First-principles data

ordinary Si-Si bond with one extra S, near the interface of Si4O5N2 with Si(001), 1.0 Å from interface 1 on the Si side by HSE (remark: one site in one model; not checked against measurements) → passivation reaction energy (negative if exothermic) exchanging atoms with orthorhombic S8 (Fermi level at mid-gap of Si) -0.68 eV, passivation energy using H2S, liberating H2, negative when exothermic, with EF at gap centre of Si -0.26 eV